Calculated properties

Task: estimate the AM05 result for Co2NiPt2 (space group R3m, rhombohedral) (at the lattice parameters of Co2NiAl2).
Answer: net moment 0.9 μB per atom